Within r2SCAN+D3(BJ), SO2 in Aea2 (at 1 GPa) is found to have a conduction-band effective mass of 2.10 m0. Mg2CdZnO4 in P3m1 (-1.2% biaxial strain in the (0001) plane) was studied in PBEsol, where its conduction-band effective mass equals 0.24 m0.